Cl₃SrTl (Cmcm, #63) | r2SCAN+rVV10 | calculated least direct gap with spin-orbit coupling: 4.34 eV
Ac₂AlRbS₅ (I4/mcm, #140) | r2SCAN+rVV10 | calculated least direct gap with spin-orbit coupling: 2.22 eV
LaAc(BO3)2 (C2/c) | r2SCAN | calculated least direct gap with spin-orbit coupling: 5.35 eV
AgGaIBr3 (P1) | r2SCAN+rVV10 | calculated least direct gap with spin-orbit coupling: 2.86 eV